DFT results

At the HSE06 level, C20H28N8Na2NiO6 (012) (P-1) (top layer H (out of 3 H), then NH (out of CNH), C (out of C2NH2), CH, CNH2 (out of C2NH2), OH, C (out of CNH), C2O, 2 H (out of 3 H) and Na, from the bulk band edges) shows an electron affinity (EA) of 2.37 eV. According to r2SCAN, intermetallic Ni4Ir3 (101) (I4/mmm) (top layer half a layer of Ni, then half a layer of Ir, half a layer of Ni, Ir, Ni and Ni) has an electron work function of 4.70 eV. According to r2SCAN, Ga2 O14 P4 Sr1 (112) (P-1) (top layer O, then half a layer of O and O, from the bulk band edges) has an electron affinity (EA) of 3.59 eV. At the r2SCAN level, intermetallic ErNiSn (101) (Pnma) (top layer Er, then ErNiSn) shows a direction-averaged surface stress (tensile positive) of 0.2 N/m.